First-principles data

YNi3ZnAl in P2/m, No. 10 | DFT (r2SCAN) | ratio of the second-largest to the largest principal plasma energy: 0.86 | total solar absorptance of a smooth, flat surface: 35 % | visible light transmission (VLT) at 10 nm film thickness: 30 % | −ε1/ε2 at 633 nm: 0.44 | R at 633 nm: 60 % | reflectance difference between polarizations at 633 nm: 16 points
HgSnSe in Cmme, No. 67 | r2SCAN+rVV10 | ratio of the second-largest to the largest principal plasma energy: 0.78 | total solar absorptance of a smooth, flat surface: 47 % | visible light transmission (VLT) at 200 nm film thickness: 0.00 % | −ε1/ε2 at 555 nm: 0.00 | R at 555 nm: 57 % | reflectance difference between polarizations at 555 nm: 21 points
DyNi2In in Pmma | r2SCAN+rVV10 | ratio of the second-largest to the largest principal plasma energy: 0.95 | total solar absorptance of a smooth, flat surface: 39 % | visible light transmission (VLT) at 200 nm film thickness: 0.00 % | −ε1/ε2 at 555 nm: 0.14 | R at 555 nm: 54 % | reflectance difference between polarizations at 555 nm: 8 points
Ti5Mo3 in Pmm2, No. 25 | r2SCAN+rVV10 | ratio of the second-largest to the largest principal plasma energy: 0.89 | total solar absorptance of a smooth, flat surface: 37 % | visible light transmission (VLT) at 10 nm film thickness: 19 % | −ε1/ε2 at 633 nm: 0.04 | R at 633 nm: 58 % | reflectance difference between polarizations at 633 nm: 2 points
Y3Ni2Cu9 in Immm | DFT (r2SCAN) | ratio of the second-largest to the largest principal plasma energy: 0.73 | total solar absorptance of a smooth, flat surface: 34 % | visible light transmission (VLT) at 200 nm film thickness: 0.00 % | −ε1/ε2 at 555 nm: 0.43 | R at 555 nm: 58 % | reflectance difference between polarizations at 555 nm: 7 points
C40 NbSi2 in P6_222, No. 180 | DFT (r2SCAN) | ratio of the second-largest to the largest principal plasma energy: 0.77 | total solar absorptance of a smooth, flat surface: 50 % | visible light transmission (VLT) at 10 nm film thickness: 16.7 % | −ε1/ε2 at 555 nm: 0.00 | R at 555 nm: 52 % | reflectance difference between polarizations at 555 nm: 5 points
LaAuSn in P6_3mc, No. 186 | DFT (r2SCAN) (remark: only rough, in a semimetal) | ratio of the second-largest to the largest principal plasma energy: 1
Sc4Bi3Se in Cmmm, No. 65 | DFT (r2SCAN) | ratio of the second-largest to the largest principal plasma energy: 0.97 | total solar absorptance of a smooth, flat surface: 57 % | visible light transmission (VLT) at 10 nm film thickness: 32 % | −ε1/ε2 at 633 nm: 0.00 | R at 633 nm: 41 % | reflectance difference between polarizations at 633 nm: 2 points
Ni2Bi3 in R-3c | r2SCAN+rVV10 | ratio of the second-largest to the largest principal plasma energy: 0.97 | total solar absorptance of a smooth, flat surface: 31 % | visible light transmission (VLT) at 10 nm film thickness: 19 % | −ε1/ε2 at 633 nm: 0.38 | R at 633 nm: 64 % | reflectance difference between polarizations at 633 nm: 7 points
PdSe in P4_2/m, No. 84 | r2SCAN+rVV10 (remark: only rough, in a semimetal) | ratio of the second-largest to the largest principal plasma energy: 0.95
Nd2IrAg in P2_1/m, No. 11 | DFT (r2SCAN) | ratio of the second-largest to the largest principal plasma energy: 0.92 | total solar absorptance of a smooth, flat surface: 44 % | visible light transmission (VLT) at 10 nm film thickness: 25 % | −ε1/ε2 at 350 nm: 0.171 | R at 350 nm: 48 % | reflectance difference between polarizations at 350 nm: 6 points
NdNiGe2 in Cmcm, No. 63 | DFT (r2SCAN) | ratio of the second-largest to the largest principal plasma energy: 0.97 | total solar absorptance of a smooth, flat surface: 46 % | visible light transmission (VLT) at 10 nm film thickness: 28 % | −ε1/ε2 at 633 nm: 0.00 | R at 633 nm: 49 % | reflectance difference between polarizations at 633 nm: 6 points
Er2Mo2C3 in C2/m, No. 12 | DFT (r2SCAN) | ratio of the second-largest to the largest principal plasma energy: 0.85 | total solar absorptance of a smooth, flat surface: 48 % | visible light transmission (VLT) at 200 nm film thickness: 0.00 % | −ε1/ε2 at 555 nm: 0.00 | R at 555 nm: 45 % | reflectance difference between polarizations at 555 nm: 11 points
HfGeS in P4/nmm, No. 129 | DFT (r2SCAN) | ratio of the second-largest to the largest principal plasma energy: 1 | total solar absorptance of a smooth, flat surface: 53 % | visible light transmission (VLT) at 200 nm film thickness: 0.00 % | −ε1/ε2 at 555 nm: 0.00 | R at 555 nm: 43 % | reflectance difference between polarizations at 555 nm: 2 points
HfTaC2 in R-3m, No. 166 | DFT (r2SCAN) | ratio of the second-largest to the largest principal plasma energy: 0.96 | total solar absorptance of a smooth, flat surface: 44 % | visible light transmission (VLT) at 10 nm film thickness: 59 % | −ε1/ε2 at 633 nm: 0.04 | R at 633 nm: 32 % | reflectance difference between polarizations at 633 nm: 1 points
MnCo2Ga3 in P4/mmm | DFT (r2SCAN) | ratio of the second-largest to the largest principal plasma energy: 1 | total solar absorptance of a smooth, flat surface: 46 % | visible light transmission (VLT) at 200 nm film thickness: 0.00 % | −ε1/ε2 at 555 nm: 0.00 | R at 555 nm: 47 % | reflectance difference between polarizations at 555 nm: 0 points
Sc4BiS2 in Cmcm | DFT (r2SCAN) | ratio of the second-largest to the largest principal plasma energy: 0.84 | total solar absorptance of a smooth, flat surface: 50 % | visible light transmission (VLT) at 10 nm film thickness: 41 % | −ε1/ε2 at 633 nm: 0.03 | R at 633 nm: 48 % | reflectance difference between polarizations at 633 nm: 4 points
Sc2Sn5 in Pmmn | DFT (r2SCAN) | ratio of the second-largest to the largest principal plasma energy: 0.93 | total solar absorptance of a smooth, flat surface: 33 % | visible light transmission (VLT) at 10 nm film thickness: 19 % | −ε1/ε2 at 633 nm: 0.36 | R at 633 nm: 65 % | reflectance difference between polarizations at 633 nm: 8 points
half-Heusler VCoSb | DFT (r2SCAN) | ratio of the second-largest to the largest principal plasma energy: 1 | total solar absorptance of a smooth, flat surface: 53 % | visible light transmission (VLT) at 10 nm film thickness: 22 % | −ε1/ε2 at 633 nm: 0.00 | R at 633 nm: 48 % | reflectance difference between polarizations at 633 nm: 0 points
TiNb2C in Cmmm, No. 65 | DFT (r2SCAN) | ratio of the second-largest to the largest principal plasma energy: 0.67 | total solar absorptance of a smooth, flat surface: 41 % | visible light transmission (VLT) at 200 nm film thickness: 0.00 % | −ε1/ε2 at 555 nm: 0.00 | R at 555 nm: 51 % | reflectance difference between polarizations at 555 nm: 6 points
Nb2GaC MAX phase in P6_3/mmc, No. 194 | DFT (r2SCAN) | ratio of the second-largest to the largest principal plasma energy: 1 | total solar absorptance of a smooth, flat surface: 47 % | visible light transmission (VLT) at 200 nm film thickness: 0.00 % | −ε1/ε2 at 555 nm: 0.00 | R at 555 nm: 48 % | reflectance difference between polarizations at 555 nm: 4 points
Sc3CoRu2 in Cmmm | DFT (r2SCAN) | ratio of the second-largest to the largest principal plasma energy: 0.71 | total solar absorptance of a smooth, flat surface: 43 % | visible light transmission (VLT) at 10 nm film thickness: 29 % | −ε1/ε2 at 633 nm: 0.00 | R at 633 nm: 46 % | reflectance difference between polarizations at 633 nm: 8 points
TaW in Cmmm, No. 65 | r2SCAN+rVV10 | ratio of the second-largest to the largest principal plasma energy: 0.98 | total solar absorptance of a smooth, flat surface: 35 % | visible light transmission (VLT) at 10 nm film thickness: 20 % | −ε1/ε2 at 1064 nm: 1.18 | R at 1064 nm: 79 % | reflectance difference between polarizations at 1064 nm: 4 points
AlB2-type TiB2 in P6/mmm | DFT (r2SCAN) | ratio of the second-largest to the largest principal plasma energy: 1 | total solar absorptance of a smooth, flat surface: 42 % | visible light transmission (VLT) at 10 nm film thickness: 21 % | −ε1/ε2 at 633 nm: 0.00 | R at 633 nm: 57 % | reflectance difference between polarizations at 633 nm: 0 points
Tm2MgGe2 in P4/mbm, No. 127 | DFT (r2SCAN) | ratio of the second-largest to the largest principal plasma energy: 0.73 | total solar absorptance of a smooth, flat surface: 53 % | visible light transmission (VLT) at 10 nm film thickness: 22 % | −ε1/ε2 at 633 nm: 0.00 | R at 633 nm: 48 % | reflectance difference between polarizations at 633 nm: 9 points
HfTa3Si2 in Fmm2, No. 42 | DFT (r2SCAN) | ratio of the second-largest to the largest principal plasma energy: 0.66 | total solar absorptance of a smooth, flat surface: 45 % | visible light transmission (VLT) at 10 nm film thickness: 21 % | −ε1/ε2 at 633 nm: 0.00 | R at 633 nm: 52 % | reflectance difference between polarizations at 633 nm: 8 points
Ir3Si in I4/mcm, No. 140 | DFT (r2SCAN) | ratio of the second-largest to the largest principal plasma energy: 0.90 | total solar absorptance of a smooth, flat surface: 43 % | visible light transmission (VLT) at 10 nm film thickness: 13 % | −ε1/ε2 at 633 nm: 0.00 | R at 633 nm: 58 % | reflectance difference between polarizations at 633 nm: 3 points